DFT results

At the DFT-r2SCAN level, an O atom (neighbours Zn at 1.98 Å (which has 4 O), In at 2.12 Å (5 O), In at 2.21 Å (4 O); 3.75 Å from the defect) at an O vacancy holding one H (charge -1; as H on metal; the missing O was bonded to 3 In and 1 Zn; nearest metals In at 2.2 Å, In at 2.2 Å, Zn at 2.3 Å, In at 2.3 Å and In at 3.1 Å) in amorphous In-Zn-O with In:Zn = 1:2 (remark: such values missed their lab check; a learned potential made the glass; it may ionize in a larger cell; metals trap two of the electrons, and in HSE06 such forms are almost never as stable as charge +1; the sign means little, as η is near 1) shows an electric quadrupole coupling constant C_Q of the O-17 nucleus of 4.34 MHz and an EFG asymmetry parameter η of 0.71.